- ZnMgS<sub>2</sub> (space group P-4m2): HSE06, without spin-orbit coupling theoretical energy gap of the photodiode's absorbing layer 3.85 eV
- Ta2VC3 (space group C2/m): r2SCAN, from the optical spectrum Drude plasma energy ħω_p 3.45 eV
- V5Ru2Os (space group I4/mmm), (116) surface: r2SCAN+rVV10 work function 4.41 eV
- Mo3N2 (space group C2/m): rev-vdW-DF2 atomic volume 11.2 A^3/atom